DFT results

According to RPBE//rev-vdW-DF2, O2 on CH3-precovered Ru(0001) (5.9 CH3/nm²) (supercell area of 1.02 nm²) (remark: the same calculation in rev-vdW-DF2 missed its lab check on clean surfaces; an adsorbed state may be short-lived) has an adsorption energy (negative if bound) of -1.59 eV.

At the rev-vdW-DF2 level, NH3 adsorbed on Ir(211) precovered with 1.6 (EtCp) per nm² (1.82 nm² cell) (remark: this method missed its lab check on clean surfaces) shows an adsorption energy (negative if bound) of -1.13 eV.

According to optB88-vdW//rev-vdW-DF2, Al(CH3)2Cl on dmap-precovered Al/Ni-terminated NiAl(110) (2.4 dmap/nm²) (1.64 nm² cell, dmap: 1-dimethylamino-2-propoxide) (remark: the same calculation in rev-vdW-DF2 missed its lab check on clean surfaces; the layer has a lower arrangement that the search missed) has an adsorption energy (negative if bound) of -0.79 eV.

According to optB88-vdW//rev-vdW-DF2, adsorbed AlClI2 on CoAl(110) (mixed Al/Co termination, Cl precoverage 6.6 nm⁻²) (supercell area of 0.91 nm²) (remark: the same calculation in rev-vdW-DF2 missed its lab check on clean surfaces; the layer rearranges into a higher form than its reference, and a lower one may exist) has an adsorption energy (negative if bound) of -1.01 eV.

At the RPBE//rev-vdW-DF2 level, Rh(acac)(CO)2 on the Rh(211) surface with a preadsorbed O coverage of 7.9 nm⁻² (1.78 nm² cell, acac: acetylacetonate) (remark: the same calculation in rev-vdW-DF2 missed its lab check on clean surfaces; the surface itself rearranges) shows an adsorption energy (negative if bound) of 0.32 eV.

At the r²SCAN+rVV10//rev-vdW-DF2 level, SiH3CH3 adsorbed on Si-terminated NiSi2(111) precovered with 5.2 CH2CHCH2 per nm² (1.15 nm² cell) (remark: the same calculation in rev-vdW-DF2 missed its lab check on clean surfaces; the surface itself rearranges; the layer has a lower arrangement that the search missed; the search may have missed a lower arrangement of the layer) shows an adsorption energy (negative if bound) of -0.29 eV and a change in adsorption energy from the clean surface (positive if weaker) of -0.02 eV.

According to rev-vdW-DF2//r²SCAN+rVV10, CHF3 on the 2×1 Ge(100) surface, each dimer half OH- and half H-terminated, with the OH ends all on one side of the row (undissociated, 0.78 molecules/nm²) (remark: not checked against measurements) has an adsorption energy (negative if bound) of -0.32 eV.

According to HSE06-D3//r²SCAN+rVV10, atomic N adsorbed on fluorinated wurtzite ZnO(0001), with 5.6 bridging F per nm² (coverage 0.92 per nm²) (remark: not checked against measurements; the slab has an unscreened polarization field; a bond of the surface opens) has an adsorption energy (negative if bound) of -1.77 eV and an adsorption energy (against half a free N2 molecule) of 3.14 eV.

According to rev-vdW-DF2, SiH4 adsorbed on Ni-terminated δ-Ni2Si(100) (axes b < a < c) precovered with 5.7 Cl per nm² (1.05 nm² cell) (remark: this method missed its lab check on clean surfaces) has an adsorption energy (negative if bound) of -1.42 eV and a change in adsorption energy from the clean surface (positive if weaker) of 0.27 eV.

At the HSE06-D3//r²SCAN+rVV10 level, WF6 adsorption on GaN(0001) with Cl coverage of three quarters relative to the top Ga atoms (undissociated, 0.95 molecules/nm²) (remark: not checked against measurements; the slab has an unscreened polarization field) shows an adsorption energy (negative if bound) of -0.32 eV.

According to RPBE//rev-vdW-DF2, SiH2I2(ads) on CoSi2(111) (Si-term., 1.8 PF3/nm² preadsorbed) (supercell area of 1.12 nm²) (remark: the same calculation in rev-vdW-DF2 missed its lab check on clean surfaces) has an adsorption energy (negative if bound) of 0.25 eV and a change in adsorption energy from the clean surface (positive if weaker) of 0.02 eV.

According to r²SCAN+rVV10, Ta(NtBu)(NEt2)3 adsorbed on hydroxylated β-Ga2O3(010), with 5.8 terminal OH and 5.8 bridging OH per nm² (coverage 0.49 per nm², intact) (remark: not checked against measurements; at best metastable, as a reacted form is lower in r2SCAN+rVV10) has an adsorption energy (negative if bound) of -1.45 eV.

At the rev-vdW-DF2 level, the ScBr3 adsorbate on the Al3Sc(111) slab with mixed Al–Sc termination and a pre-existing adlayer of 8.6 CH3 units per nm² (supercell area of 1.16 nm²) (remark: this method missed its lab check on clean surfaces; the layer rearranges into a higher form than its reference, and a lower one may exist) shows an adsorption energy (negative if bound) of -1.52 eV.

According to vdW-DF2, ZrCl4 adsorbed at the bare (100) facet of ZrN (undissociated, 0.73 molecules/nm²) (remark: the same calculation in r2SCAN+rVV10 missed its lab check) has an adsorption energy (negative if bound) of -4.11 eV.

According to HSE06-D3//r²SCAN+rVV10, AlEt3 adsorbed on fluorinated bixbyite In2O3(111), with 3.4 bridging F per nm² (undissociated, 0.56 molecules/nm²) (remark: not checked against measurements; counts from the monomer, though the vapour can be largely dimers; at best metastable, as a reacted form is lower in r2SCAN+rVV10) has an adsorption energy (negative if bound) of -2.33 eV.

According to r²SCAN+rVV10//rev-vdW-DF2, Cu(P(CH3)3)(acac) adsorbed on Al-terminated θ-CuAl2(001) precovered with 1.6 acac per nm² (1.83 nm² cell, acac: acetylacetonate) (remark: the same calculation in rev-vdW-DF2 missed its lab check on clean surfaces; the surface itself rearranges; an adsorbed state may be short-lived; it may split as it lands) has an adsorption energy (negative if bound) of -3.98 eV.

At the r²SCAN+rVV10//rev-vdW-DF2 level, WBr5 adsorbed on (112)-oriented, Si-terminated tetragonal WSi2 after prior adsorption of 5.6 Br atoms/nm² (supercell area of 1.24 nm²) (remark: the same calculation in rev-vdW-DF2 missed its lab check on clean surfaces; the surface itself rearranges; the layer rearranges into a higher form than its reference, and a lower one may exist; the layer has a lower arrangement that the search missed) shows an adsorption energy (negative if bound) of -0.70 eV.

At the r²SCAN+rVV10//rev-vdW-DF2 level, POF3 adsorbed on the Pt(111) surface (remark: the same calculation in rev-vdW-DF2 missed its lab check) shows an adsorption energy (negative if bound) of -0.46 eV and a formation energy (against H2O(g), PH3(g), HF(g) and H2(g)) of -2.50 eV.

At the RPBE-D3//r²SCAN+rVV10 level, NH2 adsorbed on the clean β-Si3N4(10-10) surface (undissociated, 0.76 molecules/nm²) (remark: not checked against measurements; a bond of the surface opens) shows an adsorption energy (negative if bound) of -4.56 eV.

At the ωB97M-V//r²SCAN+rVV10 level, MeOH adsorbed on a free monolayer of MoSe2 (undissociated, 0.66 molecules/nm²) (remark: not checked against measurements) shows an adsorption energy (negative if bound) of -0.26 eV.

At the rev-vdW-DF2//r²SCAN+rVV10 level, AlMe2(OiPr) adsorbed on a free monolayer of WS2 (undissociated, 0.72 molecules/nm²) (remark: not checked against measurements; counts from the monomer, though the vapour can be largely dimers) shows an adsorption energy (negative if bound) of -0.62 eV.

At the r²SCAN+rVV10 level, NH2 on an otherwise clean Ni(100) surface (undissociated, 1.04 molecules/nm²) (remark: this method missed its lab check) shows an adsorption energy (negative if bound) of -3.45 eV.

According to rev-vdW-DF2, SiH4 adsorbed on Si-terminated PtSi(011) (axes b < a < c) precovered with 10.1 F per nm² (1.58 nm² cell) (remark: this method missed its lab check on clean surfaces; the surface itself rearranges; the layer rearranges into a lower form than its reference; an adsorbed state may be short-lived; it may split as it lands; the layer has a lower arrangement that the search missed; may include a further rebuilding of the surface) has an adsorption energy (negative if bound) of -0.14 eV and a change in adsorption energy from the clean surface (positive if weaker) of 0.08 eV.

According to RPBE//rev-vdW-DF2, the Si3H8 adsorbate on the CoSi(100) slab with mixed Co–Si termination and a pre-existing adlayer of 4.3 PF3 units per nm² (supercell area of 1.17 nm²) (remark: the same calculation in rev-vdW-DF2 missed its lab check on clean surfaces) has an adsorption energy (negative if bound) of 0.07 eV.

According to optB88-vdW//rev-vdW-DF2, MoH2Cp2 adsorbed on Mo(110) precovered with 10.3 CO per nm² (supercell area of 1.75 nm²) (remark: the same calculation in rev-vdW-DF2 missed its lab check on clean surfaces; an adsorbate's ring lies on the surface, and has nearly left its metal; an adsorbed state may be short-lived) has an adsorption energy (negative if bound) of -1.79 eV.

According to vdW-DF2, WF6 adsorbate on the W-terminated face of bare WC(0001) (undissociated, 1.14 molecules/nm²) (remark: the same calculation in r2SCAN+rVV10 missed its lab check; at best metastable, as a reacted form is lower in r2SCAN+rVV10) has an adsorption energy (negative if bound) of -1.26 eV.

At the r²SCAN+rVV10 level, aniline adsorbed on 4H-SiC(000-1), with one H on each top C atom (undissociated, 1.02 molecules/nm²) (remark: not checked against measurements) shows an adsorption energy (negative if bound) of -0.51 eV.

At the RPBE//rev-vdW-DF2 level, SiH2Cl2 adsorbed on Si-terminated Mo3Si(110) precovered with 8.9 Cl per nm² (supercell area of 1.35 nm²) (remark: the same calculation in rev-vdW-DF2 missed its lab check on clean surfaces; it may split as it lands) shows an adsorption energy (negative if bound) of 0.11 eV.

At the r²SCAN+rVV10 level, PDMAT on a bare Ti(0001) slab (undissociated, 0.84 molecules/nm²) (remark: this method missed its lab check; partly dissociated, with a bond stretched by over 18%; may include a change of the slab's magnetic state; the slab's magnetism is unchecked; the slab's magnetism is probably much exaggerated; at best metastable, as a reacted form is lower in r2SCAN+rVV10) shows an adsorption energy (negative if bound) of -1.88 eV.

According to rev-vdW-DF2//r²SCAN+rVV10, WF6 on fluorinated α-Al2O3(1-102), terminal F density 8.2 nm⁻², bridging F density 8.2 nm⁻² (undissociated, 0.82 molecules/nm²) (remark: not checked against measurements; the surface is metastable, as it has a lower form; a bond of the surface opens) has an adsorption energy (negative if bound) of -0.70 eV.

According to rev-vdW-DF2//r²SCAN+rVV10, acetic acid adsorbed on α-quartz SiO2(10-10) with 7.6 vicinal silanols per nm² (undissociated, 0.76 molecules/nm²) (remark: the same calculation in r2SCAN+rVV10 missed its lab check) has an adsorption energy (negative if bound) of -0.72 eV.

According to r²SCAN+rVV10//rev-vdW-DF2, the SiH3CH3 adsorbate on the NiSi(111) slab with mixed Ni–Si termination and a pre-existing adlayer of 2.6 PF3 units per nm² (supercell area of 1.16 nm²) (remark: the same calculation in rev-vdW-DF2 missed its lab check on clean surfaces) has an adsorption energy (negative if bound) of -0.44 eV and a change in adsorption energy from the clean surface (positive if weaker) of -0.02 eV.